We ran r²SCAN on Cs₂LaCu₃F₁₂ [R3̄m, No. 166] and found that its mean atomic volume is 15.7 Å³ per atom.

When MnGaCr₄S₈ [F4̄3m, No. 216] is calculated with r²SCAN, the mean atomic volume is 18.2 Å³ per atom.

When Ce₄Y₂O₁₁ [P4̄m2, No. 115] is calculated with r²SCAN, the mean atomic volume is 14.0 Å³ per atom.

We ran r²SCAN on Zr₃Si [P4₂/n, No. 86] and found that its mean atomic volume is 20.7 Å³ per atom.